First-principles data

crystal  symmetry  system  functional  enthalpy of solution of Sr substituting for Nb [eV]  solution energy of Sr on the Nb site at saturation [eV]  volume change per Sr atom substituting for Nb [Å^3]
ordered Ta0.5Nb0.5C  R-3m  dilute Sr dopant  r²SCAN  3.09  3.40  10.2